First-principles data

crystal	system	method	remark	mean length of the bonds involved in the stretch [Å]	bond-parallel Cartesian force constant k∥ between the two bonded atoms [eV/Å²]	contribution of the assigned motion to the band [%]
amorphous SiO2 with 4.1 OH/nm²	band of the C-C stretch of CH3 bonded to C (mixed with the C-C stretch of CH2 bonded to C and Si; one mode per cell) at the reacting site before the step O-H* + O-Si(nPr)Cl2* → (O)2Si(nPr)Cl* + HCl (earlier: Si(nPr)Cl3 binds at O-H and loses Cl as HCl), 1.5 nm² per periodic cell	r2SCAN+rVV10	one small patch, and a learned potential made the glass	1.523	18.3	67